r2SCAN on r2SCAN+rVV10 geometries predicts that a Pca2_1 Hf0.5Zr0.5O2 (001) slab in vacuum (6 cation layers) (polar axis c, Hf and Zr in alternate planes, 1×2 cell, with 2 × (OH⁻ added on the positive face and H⁺ added on the negative face), doped with 1 Si for Hf per 53 Å² cell, dopants in the outermost cation layer at the polarization's negative face) (remark: not checked against measurements; includes a lasting rearrangement of the host) has a silicon doping energy ΔE for film + SiO2 (α-cristobalite) → doped film + HfO2 (monoclinic) of -0.678 eV per Si.

LC-ωPBE-D3(BJ)/SMD//B3LYP-D4 with no outer waters gives the aqueous conversion of [Cd(C6H5N3)(H2O)5]²⁺ (octahedral, singlet, ligand bound by 1 ring N, protonated at ring N) to [Cd(C6H5N3)(H2O)4]²⁺ (trigonal bipyramidal, singlet, ligand bound by 1 ring N, protonated at ring N) (balanced by liquid water; ligand, in any protonation state: benzotriazole) (remark: not checked against measurements) a ΔG°(25 °C) of 6.8 kJ mol⁻¹.

RPBE//rev-vdW-DF2 gives the elementary step SiH2Cl* → SiHCl* + H* on the Si-terminated (210) surface of HfSi (cell with b < c < a) a forward activation barrier from the adsorbed reactant of 0.32 eV.

r2SCAN+rVV10 gives the reaction Si-N + NH3 → Si-NH2 + H-N of one molecule with one Si-N bond in amorphous SiOCN with 11 at.% H (Si40O40N18C10H14 model) (mean value for 3 representative bonds) (remark: this method missed its lab check on reaction energies; the glass is a bond-switching model; at some sites the attacked bond doesn't fully break) a net reaction energy E_rxn (reference: molecule in vacuum and empty glass matrix, negative values favorable) of 1.43 eV.

transition-state theory with Eckart tunneling on ωB97M-V//ωB97X-D3(BJ) gives SiBr4 + Al(CH3)2Cl → SiBr3Cl + Al(CH3)2Br (gas-phase ligand exchange) (remark: not checked against measurements) a log10 of the per-collision reaction probability at 100 °C in the high-pressure limit of -14.6, a log10 of the per-collision reaction probability at 200 °C in the high-pressure limit of -12.8, a log10 of the per-collision reaction probability at 300 °C in the high-pressure limit of -11.5 and a log10 of the per-collision reaction probability at 400 °C in the high-pressure limit of -10.6.

r2SCAN predicts that an O atom (bonded to 3 Ga; 3.04 Å from the defect) at an O vacancy (charge 0; the missing O was bonded to 1 In, 1 Ga and 1 Zn; nearest metals In at 1.6 Å, Ga at 1.7 Å, Zn at 2.2 Å, Zn at 3.0 Å and Ga at 3.6 Å) in amorphous InGaZnO4 (remark: not checked against measurements; a learned potential made the glass; with the core hole its sign may differ) has a ΔE_B(O 1s, initial state) with respect to the pristine-film O average of 0.76 eV and a defect-induced initial-state shift in the O 1s binding energy of the same atom of 0.03 eV.

transition-state theory with Eckart tunneling on ωB97M-V//ωB97X-D3(BJ) gives BBr3 + AlCl3 → BBr2Cl + AlBrCl2 (gas-phase ligand exchange) (remark: not checked against measurements; overstated, as the saddle lies below the reactants) a log10 of the high-pressure-limit rate constant (cm³ molecule⁻¹ s⁻¹) at 100 °C of -11.6, a log10 of the high-pressure-limit rate constant (cm³ molecule⁻¹ s⁻¹) at 200 °C of -12.3, a log10 of the high-pressure-limit rate constant (cm³ molecule⁻¹ s⁻¹) at 300 °C of -12.7 and a log10 of the high-pressure-limit rate constant (cm³ molecule⁻¹ s⁻¹) at 400 °C of -13.0.

r2SCAN gives copper (space group Fm-3m) (under uniaxial tension along [100], all other stress components relaxed) (remark: this method missed its lab check; in r2SCAN an instability sets in before the peak) an ideal tensile strength (first maximum of the true stress) of 27.9 GPa and an ideal strength to Young's modulus ratio of 0.338.